Computed values

## a-SiO2 surface, OH coverage 4.1 nm⁻², reaction O-SiHMe(OEt)* + H2O → O-SiHMe(OH)* + EtOH (co-reactant's ligand exchange; following O-H* + SiHMe(OEt)2 → O-SiHMe(OEt)* + EtOH; the grafted Si is bonded to one O of the surface), 1.45 nm² surface cell
rev-vdW-DF2//r²SCAN+rVV10 results
remark: r2SCAN+rVV10 missed its lab check on barriers; one patch of a glass that a learned potential made
activation barrier (from the adsorbed state): 0.95 eV
transition-state energy (relative to the separated reactants): 0.50 eV
reverse barrier (from the adsorbed products): 0.65 eV

## Al vacancy on Al/Ni-terminated D513 Ni2Al3(01-11), without reconstruction, thermodynamically most stable termination
PBEsol + transition-state theory with r²SCAN vibrations results
remark: the same calculation in r2SCAN missed its lab check on pure metals' adatoms; its lowest form is Ni vacancy plus Ni on Al's site; a lower form of the defect may exist; this ideal face wouldn't be stable in equilibrium
log10 of the defect's own diffusion coefficient in cm²/s at 300 °C (along [100]): -7.6
log10 of the surface mass-transport diffusivity δD in cm³/s at 100 °C (along [100], stoichiometric crystal): -36.7
log10 of the surface mass-transport diffusivity δD in cm³/s at 300 °C (along [100], stoichiometric crystal): -26.9
log10 of the surface mass-transport diffusivity δD in cm³/s at 400 °C (along [100], stoichiometric crystal): -24.2

## Si–H bond scission in SiHF2-H by F⁻(aq), 3 added explicit waters, c(etchant) = 1 mol/L, along the associative path
ωB97M-V/SMD//B3LYP-D4 results
remark: this method missed its lab check
Gibbs energy of the reactant complex relative to the separated reactants (25 °C): 25.6 kJ/mol
Gibbs energy of the intermediate relative to the separated reactants (adduct, 25 °C): -19.5 kJ/mol
Gibbs energy of the second transition state relative to the separated reactants (Si-O forms, Si-H breaks and 3 H transfers, 25 °C): 75.1 kJ/mol
Gibbs energy of the product complex relative to the separated reactants (25 °C): -112.2 kJ/mol

## zinc-blende InAs, substitutional tantalum on the indium site, charge state +2, free-carrier scattering neglected, defect concentration 1 × 10²⁰ cm⁻³
r²SCAN + T-matrix and Boltzmann transport results
remark: this method missed its lab check on dopants that give free carriers; the defect's scattering is probably a little low; the change in the bonds probably reaches beyond the atoms calculated; the host's gap nearly or wholly closes in this functional
mean phonon-defect scattering rate (0.5 THz): 0.14 ns⁻¹
mean phonon-defect scattering rate (1 THz): 6.4 ns⁻¹
mean phonon-defect scattering rate (1.5 THz): 38 ns⁻¹
mean phonon-defect scattering rate (2 THz): 56 ns⁻¹

## bare Au(111), etch step CHF3(g) → CHF2 (on 1 Au) + F (on 2 Au) (CHF3 breaking its C-F bond), 1.16 nm² cell
r²SCAN+rVV10 results
remark: not checked against measurements
adsorption energy before reaction (negative if bound): -0.22 eV
reaction energy (from the separated reactants to the product): 1.22 eV

## bixbyite In2O3 (Ia-3), substitutional ruthenium on the indium site, charge +2, spin 3/2, on the In site with 6 O at a mean 2.18 Å, about S6 symmetry, nucleus: O with 4 In at 2.10 to 2.26 Å, 4.04 Å from the atom with the most spin, mean of 6 alike
HSE06 results
isotropic ¹⁷O hyperfine coupling a: -2.00 MHz
axial ¹⁷O hyperfine coupling b (A∥ = a + 2b): -0.67 MHz
quadrupole coupling eQVzz/h of ¹⁷O: -1.53 MHz
field-gradient asymmetry η: 0.22
net spin on the atom (in its Voronoi cell): 0.019 electrons
net s spin on the atom (in its PAW sphere): 0.001 electrons

## non-crystalline InGaZnO4, Zn atom (bonded to 5 O; 3.81 Å from the defect) at an O vacancy (charge 0; the missing O was bonded to 2 In, 1 Ga and 1 Zn; nearest metals Ga at 1.4 Å, In at 2.0 Å, Zn at 2.5 Å, In at 2.7 Å and Zn at 3.2 Å)
r2SCAN results
remark: not checked against measurements; a learned potential made the glass; with the core hole its sign may differ
initial-state Zn 1s binding-energy shift (relative to its element's mean in the defect-free film): -0.13 eV
initial-state Zn 1s binding-energy shift (relative to the same atom without the defect): 0.01 eV

## reaction RuCp(CO)* → Ru(Cp)* + CO* on Ru(10-11)
RPBE//rev-vdW-DF2 results
activation barrier from the adsorbed reactant: 0.29 eV